Task: estimate the RPBE//rev-vdW-DF2 result for CH2OH(a) → CHOH(a) + H(a) on the Si-terminated (111) face of TiSi2, Strukturbericht C54 (remark: not checked against measurements).
Answer: surface reaction energy ΔE, each adsorbate in its own cell 0.63 eV

Q: What does rev-vdW-DF2 give for a single Al adatom on α-cristobalite SiO2(101) with 4.9 single silanols per nm² (no reaction with the surface) (remark: the same calculation in r2SCAN+rVV10 missed its lab check)?
A: The single-atom adsorption strength relative to the gas-phase atom (higher = more strongly bound) is 0.70 eV.

Q: What does r2SCAN+rVV10 give for monoclinic (P21/c) HfO2 where Y and Si occupy 12.5% and 6.25% of the cation sites and compensating vacancies occupy 3.12% of the O sites (0 GPa, Hf26Y4Si2O62 quasirandom supercell, single configuration)?
A: The Born effective charge Z* of Y (average) is 3.89 e, the Born effective charge Z* of Hf (average) is 5.04 e, the Born effective charge Z* of Si (average) is 3.91 e and the Born effective charge Z* of O (average) is -2.49 e.

Task: estimate the rev-vdW-DF2//r2SCAN+rVV10 result for the etch step (*Ge)SiCl3 + Cl(g) → *Ge• + SiCl4(g) (Cl• breaking the last Si-Ge back bond, from the Si side; once the site has reacted with 2 Cl2; Ge in place of three of the site's Si neighbours) on mono-Cl-terminated Si(100)-(2×1) (one Cl bonded to each dimer atom) (surface unit cell of 1.18 nm²) (remark: r2SCAN+rVV10 missed its lab check on barriers; a lower path may exist; includes the strain of a crowded layer; semilocal DFT tends to lower or remove radicals' barriers).
Answer: forward activation barrier starting from the adsorbed reactant 0.37 eV